Calculated properties

| compound | symmetry | theory | result |
|---|---|---|---|
| monoclinic SrSO$_{4}$ | P2$_{1}$/c | r²SCAN | calculated smallest direct gap 6.86 eV |
| NH4(HF)3F | R3c | HSE06 | calculated smallest direct gap 9.86 eV; calculated energy gap including spin-orbit interaction 9.83 eV |
| tetragonal KNaIn$_{2}$Br$_{8}$ | I-4m2 | HSE06 | calculated smallest direct gap 4.01 eV; calculated energy gap including spin-orbit interaction 3.89 eV; calculated lowest direct energy gap with spin–orbit effects 3.89 eV |
| monoclinic In$_{3}$AsSe$_{3}$ | Cm | HSE06 | calculated smallest direct gap 0.93 eV; calculated energy gap including spin-orbit interaction 0.90 eV |